Cu2MgBaP2 (P-3m1) by PBEsol -> lowest optical phonon at the zone centre (negative if imaginary) 77.70 cm⁻¹
RhRuLaP2 (I-4m2) by r2SCAN -> density of states within about 0.2 eV of the Fermi level 0.374 states/eV per atom, Drude plasma energy (mean over directions) 3.933 eV, Drude plasma energy (in the basal plane) 3.827 eV, Drude plasma energy (along c) 4.136 eV, resistivity times mean free path, ρλ (mean over directions) 18.34 10⁻¹⁶ Ω m², resistivity times mean free path, ρλ (in the basal plane) 20.27 10⁻¹⁶ Ω m²
BiSrBaSbO6 (R3) by HSE06 -> theoretical band gap 3.1 eV
PtNiAs2 (P-3m1) by r2SCAN-L -> formation energy -0.2 eV per atom
Cu2Al (I4/mmm), on the lattice of Au2Al by HSE06 -> theoretical band gap 0.0 eV
Pb3Se4 (Pbam) by PBEsol (remark: doubtful: it relaxed to a cell whose proportions differ from the given one's by over 8%) -> bulk modulus 39 GPa
AlYSc3N5 (I4mm) by PET-MAD-S 1.6 (machine-learned potential) -> formation energy -1.9 eV per atom
CaLu2AlO (P4/mmm) by SCAN+rVV10 -> volume 20 Å³ per atom
Al5CoZr (P4/mmm) by r2SCAN -> formation energy -0.5 eV per atom
SbNbO4 (I4_1/a) by r2SCAN+rVV10 -> formation energy -2.2 eV per atom
Ag2InGaTe4 (I-42m) by PET-OMat-S (machine-learned potential) -> formation energy -0.3 eV per atom
Ag3Zr6TiHf2 (Cmmm), biaxially strained by +1.5% in the (001) plane by AM05 -> density of states within about 0.4 eV of the Fermi level 0.910 states/eV per atom
IrNaF6 (R-3), -1.5% [1-100] uniaxial strain by PBEsol (remark: doubtful: two programs disagree under PBEsol) -> volume 16 Å³ per atom
Ta2Se3 (P2_1/m), biaxially strained by -3% in the (010) plane by r2SCAN -> theoretical band gap 0.0 eV
InBi3S6 (R3m), biaxially strained by +1.5% in the (0001) plane by DD-RSH-CAM+SOC -> theoretical smallest direct gap 0.798 eV
K2PbGeBr6 (R3) by PBEsol -> theoretical band gap 1.6 eV
FeK2GeTe4 (I-42m), +1% [001] uniaxial strain by SevenNet-l3i5+D3(BJ) (machine-learned potential) (remark: without LO-TO splitting) -> highest zone-center phonon frequency 201 cm⁻¹
MnSi (manganese silicide) (Pm-3m) by r2SCAN -> elastic constant C44 151.7 GPa, Poisson's ratio (Hill average) 0.285, longitudinal speed of sound in a polycrystal 8.120 km/s, transverse speed of sound in a polycrystal 4.452 km/s, elastic Debye temperature 673.2 K [experimental value: MnSi (B20, P213): Debye temperature 534 K (polycrystal, calorimetric, zero field, 2-18 K fit including magnetic spin-wave term, relaxation calorimetry)]
Lu3LaO6 (Pmn2_1), biaxially strained by +1% in the (100) plane by PBEsol -> static dielectric constant 27
KCaBr3 (potassium calcium bromide) (Cmcm), biaxially strained by -0.75% in the (001) plane by PBEsol -> theoretical band gap 4.4 eV
AgYS2 (C2/m) by r2SCAN0 -> theoretical band gap 4.0 eV
Ga2Se3 (gallium sesquiselenide) (Cc), using the Ga2S3 cell parameters by AK13 -> theoretical smallest direct gap 2.012 eV [experimental value: unstrained Ga2Se3 (β, Cc): band gap 1.98 eV (300 K, electrical)]
Au2Pt3 (R-3m), +4.5% shear deformation between [11-20] and [0001] by HSE06 -> theoretical band gap 0.0 eV
Al3Sc4N7 (R-3m) by PET-OMat-S (machine-learned potential) -> formation energy -1.6 eV per atom
GaInAsSb (P3m1) by HSE06 -> theoretical band gap 0.0 eV
Ag2ZrY (Amm2) by r2SCAN -> density of states within about 0.2 eV of the Fermi level 1.187 states/eV per atom, mean Fermi velocity 2.056 10⁵ m/s, Drude plasma energy (mean over directions) 3.128 eV, resistivity times mean free path, ρλ (mean over directions) 13.12 10⁻¹⁶ Ω m²
Tl3VO4 (thallium(I) orthovanadate) (Imm2) by HISS -> theoretical smallest direct gap 4.113 eV
GaCuMg2Se4 (I-42m), +2.4% [110] uniaxial strain by r2SCAN (remark: without LO-TO splitting) -> highest zone-center phonon frequency 297 cm⁻¹
Pd3CuW2 (Pmm2) by r2SCAN -> formation energy 0.1 eV per atom
SnCuAuMg (F-43m) by HSE06 -> lowest optical phonon at the zone centre (negative if imaginary) 67.51 cm⁻¹
InAs (P4/nmm) by LDA -> lowest optical phonon at the zone centre (negative if imaginary) 56.94 cm⁻¹
Au2B (P6_3/mmc) by SevenNet-0 (machine-learned potential) (remark: doubtful: it relaxed to a cell whose proportions differ from the given one's by over 8%) -> elastic constant C44 18.40 GPa, Poisson's ratio (Hill average) 0.422, longitudinal speed of sound in a polycrystal 3.451 km/s, transverse speed of sound in a polycrystal 1.264 km/s, elastic Debye temperature 171.7 K